Simulation summary

When an added Hf atom in a-TiN (inserted into the largest voids, then relaxed, average over sites) is calculated with PBEsol on r²SCAN geometries (remark: not checked against measurements; a learned potential made the glass; the glass settled further at some sites), the solution energy relative to bulk Hf is -1.23 eV.

When an O atom (bonded to 1 Ga and 3 Zn; 3.43 Å from the defect) at interstitial H (charge +1; as a hydroxyl; nearest metals Ga at 2.3 Å, Zn at 2.6 Å, Ga at 2.7 Å, Zn at 2.9 Å and Zn at 3.1 Å) in amorphous Ga-Zn-O with Ga:Zn = 1:5 is calculated with r2SCAN (remark: not checked against measurements; a learned potential made the glass; without the cell's charged background, about 0.2 eV higher per unit of positive charge; with the core hole its sign may differ), the O 1s BE shift (initial state only) vs. mean O BE of the defect-free film is 0.33 eV and the initial-state O 1s core-level binding energy shift relative to the same atom in the defect-free structure is 0.13 eV.

When calcium- and silicon-codoped wurtzite AlN, with 4.17% and 4.17% of cation sites occupied, respectively (zero stress, single Al44Ca2Si2N48 SQS, homogeneous polarization switching via the nonpolar h-BN-like phase) is calculated with r2SCAN (remark: the same calculation in r2SCAN+rVV10 missed its lab check; real films switch at far lower fields), the ideal coercive field from the steepest point of the switching energy profile, forward is 34.0 MV/cm and the intrinsic switching field from the maximum slope of the energy path, backward is 34.2 MV/cm.

When the reaction [C4H9O3P]H* + Hf(NEtMe)4 → [C4H9O3P]Hf(NEtMe)3* + HNEtMe (Hf(NEtMe)4 = tetrakis(ethylmethylamido)hafnium) at a full inhibitor layer of butylphosphonic acid (bound by BuPO3H2 + OH* → PC4H10O3* + H2O; 3.3 per nm²), less one molecule per cell, on amorphous HfO2 with 6.7 OH per nm² (1.19 nm² cell) is calculated with rev-vdW-DF2//r²SCAN+rVV10 (remark: not checked against measurements; one patch of a glass that a learned potential made; other bonds change too; the separated products may be too high), the overall reaction energy, separated reactants to separated products is -1.05 eV.

We ran r²SCAN+rVV10 on free-standing 2H-WS2 monolayer with Bi at the W site (remark: a lower bound, as the guest's own compounds aren't counted; not checked against measurements) and found that its neutral-state formation energy at W-rich chemical potentials, with solid bismuth as the Bi source is 6.46 eV and its neutral-state formation energy at S-rich chemical potentials, with solid bismuth as the Bi source is 3.91 eV.

We ran B2GP-PLYP-D3(BJ)//ωB97X-D3(BJ) on the gas-phase electron-impact dissociative ionization CH2CN + e⁻ → CH2⁺ + CN + 2e⁻ (parent molecule: cyanomethyl radical) (remark: not checked against measurements) and found that its thermochemical threshold at 0 K is 16.26 eV.

We ran PBEsol on r²SCAN geometries on amorphous Ta2N with one Ta atom replaced by Si (averaged over sites) (remark: not checked against measurements; a learned potential made the glass; some hops don't start from their lowest state; only 2 sites gave a value; sites were chosen for an easy hop of the host's atom) and found that its vacancy binding energy, Eb, with a neighbouring Ta vacancy (positive if attractive) is 0.22 eV and its vacancy-assisted diffusion activation energy measured from the Ta self-diffusion value (difference of migration barriers, less the binding to the vacancy) is -0.92 eV.

When gaseous cyclo[CH(CH2CH3)CH2CH2CH2CH2CH2] (10 Pa in 100 Pa of N2) is calculated with unimolecular rate theory on ωB97M-V//PBE0-D3(BJ) (remark: this method missed its lab check on main-group rates; faster routes may be missing), the log10 of an upper bound on the total one-step unimolecular decomposition rate in s⁻¹ at 100 °C is -30.3, the log10 of an upper bound on the total one-step unimolecular decomposition rate in s⁻¹ at 200 °C is -19.6, the log10 of an upper bound on the total one-step unimolecular decomposition rate in s⁻¹ at 300 °C is -12.5, the log10 of an upper bound on the total one-step unimolecular decomposition rate in s⁻¹ at 400 °C is -7.6 and the temperature at which the upper bound on the total single-step unimolecular decomposition rate constant reaches 0.01 s⁻¹ is 565 °C.